Crystal & Symmetry & Case & Method & Remark & Result \\
\hline
Ni2TiO4 & Fd-3m & (110) surface, ending in half a plane of NiO2 over NiTiO2 & r2SCAN+U & - & surface relaxation Δz of the outer O atoms (relative to the slab center, outward positive) -0.29 Å; surface relaxation Δz of the outer Ni atoms (relative to the slab center, outward positive) -0.31 Å \\
Bi4Te5Se (201) & C2/m & terminated by half a layer of Se, with Te beneath & r2SCAN+rVV10 & - & surface relaxation Δz of the outer Se atoms (relative to the slab center, outward positive) -0.23 Å \\
Sr2NiO4 & Fd-3m & (100) surface, ending in half a plane of Sr over 2 O & DFT (r2SCAN) & - & surface relaxation Δz of the outer Sr atoms (relative to the slab center, outward positive) -0.53 Å \\
C6H15NO8 (101) & P21 & terminated by H (out of 3 H), with HO, H, O, 2 H (out of 3 H) and N beneath & r2SCAN+rVV10 & - & surface relaxation Δz of the outer H atoms (relative to the slab center, outward positive) -0.57 Å \\
Rb3Sc2Cl9 (01-12) & R-3c & terminated by half a layer of Cl, with Rb beneath & r2SCAN+rVV10 & - & surface relaxation Δz of the outer Cl atoms (relative to the slab center, outward positive) -0.04 Å \\
BaSrAg2P2 (0001) & P-3m1 & terminated by half a layer of Ba, with AgP beneath & r2SCAN+rVV10 & The ionisation energy lies outside the usual range, so it may be wrong & surface relaxation Δz of the outer Ba atoms (relative to the slab center, outward positive) -0.35 Å \\
AuPO4 & C2/c & (110) surface, ending in half a plane of Au over 2 O & DFT (r2SCAN) & - & surface relaxation Δz of the outer Au atoms (relative to the slab center, outward positive) -0.66 Å \\
BaCaSiS4 (010) & P21/m & terminated by half a layer of S, with BaCaSiS2 beneath & r2SCAN+rVV10 & - & surface relaxation Δz of the outer S atoms (relative to the slab center, outward positive) -0.15 Å \\